Simulation summary

Task: estimate the HSE result for In substituting for Si in Co2HfSi2 (I4/mmm) (1 in 10).
Answer: average DOS within approximately ±0.4 eV of the Fermi level 0.299 states/eV per atom

Q: What does GGA-PBEsol give for Cu substituting for Co (14-fold site) in Co6Al5Ge (Cmmm) (8.33% Cu)?
A: The average DOS within approximately ±0.4 eV of the Fermi level is 0.548 states/eV per atom, the spin polarization near the Fermi level is 11.26 %, the total spin moment m_s of the cell is 2.503 μ_B and the maximum local spin moment is 0.378 μ_B.

Task: estimate the r²SCAN result for Sr6RhPt (P-31c).
Answer: average DOS within approximately ±0.4 eV of the Fermi level 0.600 states/eV per atom

Q: What does GGA-PBEsol give for Au8Zn2Sn (C2/m)?
A: The average DOS within approximately ±0.4 eV of the Fermi level is 0.268 states/eV per atom, the arithmetic mean of the Voigt and Reuss shear moduli is 25.20 GPa, the polycrystalline Young's modulus (Hill) is 71.16 GPa, the isotropic Poisson ratio (VRH) is 0.412, the longitudinal wave velocity of the polycrystalline aggregate is 3.221 km/s and the transverse wave speed c_T in a polycrystalline solid is 1.248 km/s.

Q: What does v2-sregTM give for N_{C} (site 4 of 5) in ordered Ta0.75Nb0.25C (R-3m) (N doping level: 12.5%)?
A: The average DOS within approximately ±0.4 eV of the Fermi level is 0.336 states/eV per atom.

Task: estimate the r²SCAN+rVV10 result for Pd_{Ir} in Sr2IrNi (R3m) (site fraction 1/7).
Answer: average DOS within approximately ±0.4 eV of the Fermi level 1.011 states/eV per atom

Task: estimate the GGA-PBEsol result for V_{Co}⁰ in MoCoGa (I4mm) (27 atoms per supercell).
Answer: average DOS within approximately ±0.4 eV of the Fermi level 0.651 states/eV per atom, spin polarization near the Fermi level 2.78 % and maximum local spin moment 0.312 μ_B

Task: estimate the DFT-LDA result for Ta_{Zr} (site 1 of 2) in ZrCo3B2 (R-3m) (site fraction 1/6).
Answer: average DOS within approximately ±0.4 eV of the Fermi level 0.559 states/eV per atom

Q: What does DFT-LDA give for Zr2InN (P63/mmc)?
A: The average DOS within approximately ±0.4 eV of the Fermi level is 0.400 states/eV per atom.

Task: estimate the HSE result for Cd_{Al} (5-fold site) in Ba2MgAl3Ge4 (C222) (site fraction 1/9).
Answer: average DOS within approximately ±0.4 eV of the Fermi level 0.231 states/eV per atom

Task: estimate the SOGGA result for Fe4RhPd4 (I4/mmm).
Answer: average DOS within approximately ±0.4 eV of the Fermi level 1.003 states/eV per atom, spin polarization near the Fermi level -52.80 % and maximum local spin moment 3.039 μ_B

Task: estimate the GGA-PBEsol result for O substituting for N (site 4 of 4) in YSc6N7 (Immm) (1 in 14).
Answer: average DOS within approximately ±0.4 eV of the Fermi level 0.082 states/eV per atom

Q: What does BEEF-vdW give for Ni substituting for Ir in Zr5Ir3 (P63/mcm) (1 in 12)?
A: The average DOS within approximately ±0.4 eV of the Fermi level is 0.931 states/eV per atom.

Q: What does rVV10 give for TaW2S4Se2 (Cm)?
A: The average DOS within approximately ±0.4 eV of the Fermi level is 0.327 states/eV per atom.

Q: What does r²SCAN+SOC give for Pt_{Ir} in Ba2IrBiN (P4/mmm) (site fraction 1/6)?
A: The average DOS within approximately ±0.4 eV of the Fermi level is 0.344 states/eV per atom.

Task: estimate the GGA-PBEsol result for SrY2Ni4Ga2 (C2/m).
Answer: average DOS within approximately ±0.4 eV of the Fermi level 0.664 states/eV per atom